First-principles data

| compound | system | functional | remark | result |
|---|---|---|---|---|
| freestanding (201)-oriented antipolar Pbca ZrO2 thin film with a thickness of 5 cation layers | indexed on a 10.1 × 5.3 × 5.1 Å cell, bare | r²SCAN+rVV10 | not checked against measurements | polymorph energy of the bulk from which the slab was cut, measured from the monoclinic (P21/c) bulk 21.0 meV per cation |
| a free-standing (011) film of 8 cation layers cut from polar orthorhombic (Pca21) Hf0.5Zr0.5O2 | polar axis c, Hf and Zr in alternate planes, with 3 × (O replaced by 2 F) on each face per 37 Å² cell | PBEsol on r²SCAN+rVV10 geometries | not checked against measurements | polymorph energy of the bulk from which the slab was cut, measured from the monoclinic (P21/c) bulk 55.2 meV per cation; E_vac(P+ face) − E_vac(P− face) -1.08 eV |
| isolated HfO2(111) slab of 2 cation planes constructed from the rhombohedral R3 phase | indexed on a 5.1 × 5.1 × 5.1 Å cell, bare, faces named by its polarization as cut | one-shot HSE06 on r²SCAN+rVV10 orbitals and geometries | not checked against measurements | polymorph energy of the bulk from which the slab was cut, measured from the monoclinic (P21/c) bulk 211.0 meV per cation |